r2SCAN+rVV10 gives Tl3Hg2USe6 (C2/m, monoclinic) an energy of formation of -0.65 eV per atom. r2SCAN predicts that CaRhCuSi2 (I-4m2, tetragonal) has an energy of formation of -0.67 eV per atom. r2SCAN gives NiPdCuAl (No. 216) an energy of formation of -0.45 eV per atom. r2SCAN gives ordered BaSn<sub>2.5</sub>Ge<sub>0.5</sub> (No. 107) an energy of formation of -0.41 eV per atom.